Compound	Symmetry	Case	Functional	Remark	Result
Sr₂Ir₃Au	R3̄m	-	PBEsol	-	ΔHf -0.3 eV/atom
thorium oxyfluoride	Pmmn	-	SevenNet-0+D3(BJ) (machine-learned potential)	-	volume 13 Å3/atom
Al₂B₂N₂SbAs	Cm	same cell size and shape as Ga₂B₂N₂SbAs	PBEsol	-	calculated Eg 0.0 eV
SnPS₃	R3̄	uniaxially strained by -3% along [112̄0]	rVV10	without LO-TO splitting	ω_max(Γ) 526 cm-1
CaYTiPt₂	I4̄m2	-	r2SCAN	-	electrical resistivity at 300 K 57 micro-ohm cm
CaCr2As2	P-3m1	-	HSE06	not the ground state	volume 22 Å3/atom
BaAlCuAs₂	I4̄m2	-	r2SCAN	-	ΔHf -0.8 eV/atom
Ca₂RhAgN	P4/mmm	-	SG4	-	frequency of the lowest Γ-point optical mode (negative values denote imaginary frequencies) 37.26 cm-1
B₂NP	Pmn2₁	-	RPA@r²SCAN	-	ΔHf -0.4 eV/atom
Ca₂HfS₄	I4/mmm	-	HSE06	-	calculated direct band gap 1.467 eV
TiV₂MoO₆	R3	-2.4% isotropic strain within the (112̄0) plane	PET-OMat-S (machine-learned potential)	-	frequency of the lowest Γ-point optical mode (negative values denote imaginary frequencies) 197.3 cm-1
CoPt7Ge2	Cm	-	r2SCAN	-	density ρ 16.44 g/cc; average nearest-neighbor distance 2.502 angstrom; lattice parameter a 7.907 angstrom; cell length b 7.770 angstrom; cell length c 5.524 angstrom; interaxial angle β in the conventional cell 110.9 deg
AuAg₂	C2/m	-1.5% isotropic strain within the (001) plane	HSE06	-	near-Fermi-level density of states (DOS, window half-width ≈ 0.2 eV) 0.220 states/eV per atom; strain energy 4.109 meV/atom; average in-plane stress (tensile positive) -2.523 GPa
SrTiPt	P4/nmm	on the lattice of SrHfPt	MS0	-	near-Fermi-level density of states (DOS, window half-width ≈ 0.2 eV) 1.028 states/eV per atom
CdSn₂O₂Br₂	C2/m	-	r2SCAN	doubtful: it includes the strain energy of another functional's geometry	ΔHf -1.3 eV/atom
TaCr	Pm3̄m	-	RPA@r²SCAN	-	ΔHf 0.0 eV/atom